Computed values

1. thiourea (CH$_{4}$N$_{2}$S) (Pnma): r2SCAN+rVV10 electron effective mass 1.60 mₑ
2. BaUP$_{2}$S$_{8}$ (P4$_{2}$/mbc): r2SCAN+rVV10 electron effective mass 28.00 mₑ
3. C$_{7}$H$_{8}$MnN$_{4}$O$_{3}$ (P$\bar{1}$): r2SCAN+rVV10 electron effective mass 2.90 mₑ
4. RbLuZnO$_{3}$ (Cmcm): r2SCAN electron effective mass 0.39 mₑ
5. (NH$_{4}$)$_{2}$Ni(H$_{2}$P$_{2}$O$_{7}$)$_{2}$·2H$_{2}$O (P$\bar{1}$): r2SCAN+U+rVV10 electron effective mass 43.00 mₑ
6. C11H14O3 (P1): r2SCAN+rVV10 electron effective mass 1.90 mₑ
7. C5H5AgN2O4 (No. 15): r2SCAN+rVV10 electron effective mass 9.60 mₑ
8. C8H6FNO (P21): r2SCAN+rVV10 electron effective mass 4.90 mₑ
9. C8H13CdCl2N5O4 (P-1): r2SCAN+rVV10 electron effective mass 14.00 mₑ
10. Li$_{2}$Ti$_{2}$NiPdGa$_{2}$ (P$\bar{4}$m2): r2SCAN electron effective mass 1.80 mₑ
11. CsPbCuF$_{6}$ (Imma): r2SCAN electron effective mass 5.10 mₑ
12. NaY(BH4)4 (Cmcm): r2SCAN electron effective mass 1.30 mₑ